First-principles data

Ba₂MgSn₆ in P3̄m1, (112̄0) surface, 6.9 Å film by DFT-r2SCAN => mean NN distance 3.047 Å, height difference between the highest and lowest nuclei in the film 6.255 Å, minimum nearest-neighbour distance 2.878 Å